DFT results

A sheet of HfSeTe (P3m1) (2 layers) was studied in PBE+D3(BJ), where its density of states at the Fermi level equals 0.249 states/eV per atom.
Within GGA-PBE, an atomically thin sheet of SnScSbTe4 (remark: doubtful: it includes the strain energy of another functional's geometry) is found to have a formation energy of -0.53 eV/atom.
TiPdPt2Si3Ge (Pm, No. 6) was studied in PET-OMAD-S (machine-learned potential) (remark: doubtful: the cell and its end members may not have kept one structure), where its energy of mixing from TiPt3Si3Ge and TiPd3Si3Ge in the Pm structure equals -3.618 meV/atom.
Within GGA-PBEsol, MgCdGe2As4 (I-4, No. 82) is found to have a transverse speed of sound in a polycrystal of 2.345 km/s and an elastic Debye temperature of 267.6 K.
Mg5HgSTeSe4 (Cm, No. 8) was studied in MACE-MPA-0 (machine-learned potential), where its formation energy equals -1.03 eV/atom.
The (10-11) surface of trigonal Te (P3121) (11.6 Å film) was studied in GGA-PBEsol, where its mean distance to the nearest neighbour equals 2.798 Å, its distance between the film's outermost nuclei equals 12.12 Å and its shortest distance between two atoms equals 2.645 Å.
Within r²SCAN, ScGa3C3(11-20) (P-6m2, No. 187) (d_slab = 6.9 Å) is found to have an ionization potential of 3.82 eV.
Within MACE-MPA-0 (machine-learned potential), HfTa2C3 (P-3m1, No. 164) (remark: without LO-TO splitting) is found to have a highest zone-center phonon of 636 cm-1.
Within PBE+D3(BJ), MoSeTe (P-3m1, No. 164) is found to have a volume of 21.9 Å³/atom.
NbMo (Cmm2, No. 35) was studied in PET-MAD-S 1.6 (machine-learned potential), where its formation energy equals -0.04 eV/atom.
Within r²SCAN, EuSrO2(110) (P4/mmm, No. 123) (d_slab = 10.3 Å) is found to have a density of states within about 0.2 eV of the Fermi level of 0.429 states/eV per atom, a spin polarisation near the Fermi level of 98.43 % and a largest spin moment on one atom of 6.646 μB.
Measurements on BN (cubic, F-43m) find an electron affinity of -0.3 eV. Within HSE06@PBE, an atomically thin sheet of r-BN (R3m, No. 160) (4L) (remark: doubtful) is found to have an electron affinity of 0.92 eV.
antifluorite Li2Se(111) (d_slab = 13.7 Å) was studied in DFT-LDA, where its ionization potential equals 4.70 eV.
PtNi2(10-11) (P-3m1, No. 164) (d_slab = 10.7 Å) was studied in GGA-PBE, where its magnetic moment equals 0.56 μB/atom.
Within PBE+D3(BJ), a neutral native Cl interstitial in β-TiCl3 (P63/mcm, No. 193) (24-atom simulation cell) is found to have a largest spin moment on one atom of 0.000 μB.
Within PBE+D3, a N substitutional on O in ice VIII (H2O) (25% N doping) is found to have a net spin moment of the cell of 1 μB and a largest spin moment on one atom of 0.315 μB.
Neutral Li at an interstitial site in CuGaAl4O8 (F-43m, No. 216) (28-atom simulation cell) was studied in GGA-PBE, where its density of states within about 0.4 eV of the Fermi level equals 0.067 states/eV per atom.
Within PET-MAD-S 1.6 (machine-learned potential), chalcopyrite AgGaSe2(110) (d_slab = 6.3 Å) is found to have a surface energy of 0.37 J/m2.
CoNiGeSi (Pmc21) was studied in GGA-PBEsol, where its density of states within about 0.2 eV of the Fermi level equals 0.356 states/eV per atom.
Neutral H at an interstitial site in GaAl5As6 (Cm, No. 8) (36-atom simulation cell) was studied in GGA-PBE, where its theoretical widest gap near the Fermi level equals 1.023 eV and its theoretical gap between filled and empty levels equals 0.000 eV.
Ni2MnGa(100) (I4/mmm, No. 139) (d_slab = 5.7 Å) was studied in GGA-PBE, where its magnetic moment equals 1.09 μB/atom.
Within GGA-PBE, HfN(10-10) (P63/mmc, No. 194) (d_slab = 10.8 Å) is found to have a density of states within about 0.2 eV of the Fermi level of 0.368 states/eV per atom.
A Sb substitutional on P (site 2 of 3) in TaNbMo4P6 (Cm, No. 8) (1 of 12 replaced) was studied in PET-OMAD-S (machine-learned potential), where its substitution energy equals 2.51 eV.
Within r²SCAN, AlInGa4P4As2(010) (Cm, No. 8) (d_slab = 17.8 Å) is found to have an ionization potential of 5.41 eV.